formula  space group  system  functional  result
YScPb  I4/mmm  -2.25% biaxial strain in the (001) plane  PBE  lattice constant a 4.393 Å; lattice constant c 16.53 Å; density 7.104 g/cm³; mean distance to the nearest neighbour 3.126 Å; shortest distance from Y to its first shell of neighbours 3.182 Å; longest distance from Y to its first shell of neighbours 3.620 Å
CdAl4O7  C2/c, #15  +2.4% uniaxial strain along [100]  r2SCAN  lattice constant a 12.94 Å; lattice constant b 8.818 Å; lattice constant c 5.398 Å; density 3.739 g/cm³; mean distance to the nearest neighbour 1.795 Å; shortest distance from Al to its first shell of neighbours 1.732 Å